Simulation summary

With the Wannier-Mott model (on r2SCAN's masses and permittivity), we obtain for Ga3Mg3N5 (space group P2/m) a Wannier-Mott exciton binding energy of 0.073 eV and a Wannier exciton Bohr radius aX of 18.8 Å.